First-principles data

r2SCAN meta-GGA predicts that a Co4CuSc5(101) slab (space group P4/mmm) (t_film = 12.0 Å) has an electronic DOS in a window of about ±0.2 eV centered on the Fermi energy of 0.628 states/eV per atom.